Computed values

With HSE06, we obtain for the Mg_Al–Zn_Al complex in sapphire (alumina) (charge -1, spin 1/2, about C1 symmetry, nucleus: O with 3 Al at 1.83 to 1.96 Å and 1 Zn at 2.12 Å, 2.52 Å from the atom with the most spin) (remark: HSE06, which gave the structure, may spread the hole too far) a p contribution to the site's PAW-sphere spin magnetisation of 0.066 electrons.

With rev-vdW-DF2, we obtain for the reaction AlClF* → AlF* + Cl* on Al-terminated D023-ZrAl3(110) (remark: this method missed its lab check) an activation barrier relative to the adsorbed reactant of 0.37 eV.

Calculations on the gas-phase oxidative addition MoHCp(CO)2 + Si2H6 → MoH(SiH3)2Cp(CO)2 with transition-state theory with Eckart tunneling on PBE0-D3(BJ)//ωB97X-D3(BJ) (remark: the same calculation in ωB97M-V missed its lab check on rates; overstated, as the saddle lies below the reactants; may be far slower at low pressure) yield a log₁₀[k∞(100 °C)/(cm³ molec⁻¹ s⁻¹)] of -9.7, a log₁₀[k∞(200 °C)/(cm³ molec⁻¹ s⁻¹)] of -10.6, a log₁₀[k∞(300 °C)/(cm³ molec⁻¹ s⁻¹)] of -11.3 and a log₁₀[k∞(400 °C)/(cm³ molec⁻¹ s⁻¹)] of -11.8.

With harmonic transition-state theory on rev-vdW-DF2, we obtain for bond scission CH3OH* → CH3O* + H* on Mo(110) bearing 1.1 coadsorbed toluene per nm² (surface cell area 1.75 nm²) (remark: this method missed its lab check on clean surfaces' barriers; any barrier to entering the layer is left out) a log10 of the reactive sticking coefficient at 300 °C, neglecting site blocking by the layer of 0.0.